Computed values

compound, space group, theory, density [g/cm³], states at Fermi level [per eV per atom]
K4Li2Pr4Bi5, P-3m1, DFT (r2SCAN), 4.74, 0.305